Task: estimate the HSE06 hybrid DFT result for an Y_C center in cubic diamond (C).
Answer: nearest-neighbour distance dNN of Y (neighbour: C), charge +2 1.92 Å, Y dopant offset from the lattice site at q = +2 0.35 Å, nearest-neighbour distance dNN of Y (neighbour: C), charge +1 1.89 Å, Y dopant offset from the lattice site at q = +1 0.44 Å, nearest-neighbour distance dNN of Y (neighbour: C), charge 0 1.92 Å and Y dopant offset from the lattice site at q = 0 0.32 Å

Q: What does r2SCAN meta-GGA give for an Y_C center in β-SiC (remark: this charge state isn't settled)?
A: The nearest-neighbour distance dNN of Y (neighbour: C), charge +1 is 2.45 Å and the Y dopant offset from the lattice site at q = +1 is 0.91 Å.